Simulation summary

At the r2SCAN level, La on Al's site next to interstitial O in α-Al2O3 (space group R-3c) (charge 0, C1 symmetry, atom: the defect's O, with 1 O, 1 Al and 1 La as neighbours) shows a highest local vibrational mode (LVM) frequency with only this atom allowed to move of 839 cm-1, a second-highest vibrational wavenumber from the single-atom partial Hessian (all other atoms frozen) of 651 cm-1 and a lowest principal Einstein frequency of the atom with the rest of the lattice held fixed of 384 cm-1. At the RPBE//r2SCAN+rVV10 level, the reaction Si-H* + Ta(NtBu)(NEt2)3 → Si-Ta(NtBu)(NEt2)2* + HNEt2 (ligand exchange on a hydrogen-ended surface) on H-saturated Si(100)-2×1 (two H per dimer, one on each Si) (periodic cell with a 1.18 nm² cross section) (remark: not checked against measurements) shows a reactant adsorption energy (negative if bound) of 0.53 eV, a ΔE_rxn (separated reactants → separated products) of 0.88 eV, an energy of the separated products relative to the separated reactants for the best site identified of 0.51 eV, a reaction energy ΔEr before product desorption, referenced to the separated reactants of 1.95 eV and a desorption energy E_des of the gaseous product of -1.07 eV.